Calculated properties

BaPtIn4 intermetallic [#63] by r2SCAN -> mean Ba Bader volume 26.6 Å³, mean Pt Bader volume 26.3 Å³, mean In Bader volume 25.7 Å³
C12H14BiBr5N2 [P21/c] by r2SCAN+rVV10 -> mean N Bader volume 11.5 Å³, mean H Bader volume 6.0 Å³, mean Bi Bader volume 21.9 Å³, mean C Bader volume 10.7 Å³, mean Br Bader volume 41.4 Å³
nickel iridium selenide (NiIr2Se5) [#63] by r2SCAN+rVV10 -> mean Ni Bader volume 10.9 Å³, mean Ir Bader volume 16.7 Å³, mean Se Bader volume 24.6 Å³
B2 PuTe by r2SCAN+rVV10 -> mean Pu Bader volume 23.6 Å³, mean Te Bader volume 31.6 Å³
NaEuP4O12 [#14] by r2SCAN -> mean Na Bader volume 9.1 Å³, mean Eu Bader volume 14.8 Å³, mean P Bader volume 2.8 Å³, mean O Bader volume 15.9 Å³
ZrZn7 intermetallic [#123] by r2SCAN -> mean Zr Bader volume 15.2 Å³, mean Zn Bader volume 15.2 Å³
potassium neodymium bismuth selenide (K3NdBi2Se6) [#12] by r2SCAN+rVV10 -> mean K Bader volume 21.5 Å³, mean Nd Bader volume 20.2 Å³, mean Bi Bader volume 23.8 Å³, mean Se Bader volume 38.2 Å³
C3H5ClCu2N4S [#15] by r2SCAN+rVV10 -> mean Cu Bader volume 13.7 Å³, mean C Bader volume 8.8 Å³, mean N Bader volume 11.5 Å³, mean H Bader volume 6.4 Å³, mean S Bader volume 22.0 Å³, mean Cl Bader volume 28.4 Å³
calcium aluminum arsenide (Ca3Al2As4) [#58] by r2SCAN -> mean Ca Bader volume 14.4 Å³, mean Al Bader volume 7.8 Å³, mean As Bader volume 39.6 Å³
Nb3Mo [Fm-3m] by r2SCAN -> mean Nb Bader volume 16.6 Å³, mean Mo Bader volume 19.4 Å³
GdY2Mg3HgAl2 [#38] by r2SCAN -> mean Gd Bader volume 21.6 Å³, mean Y Bader volume 18.9 Å³, mean Mg Bader volume 8.5 Å³, mean Hg Bader volume 47.5 Å³, mean Al Bader volume 41.6 Å³
lithium scandium protactinium sulfide (LiScPaS4) [#74] by r2SCAN -> mean Li Bader volume 4.2 Å³, mean Sc Bader volume 10.2 Å³, mean Pa Bader volume 20.1 Å³, mean S Bader volume 33.0 Å³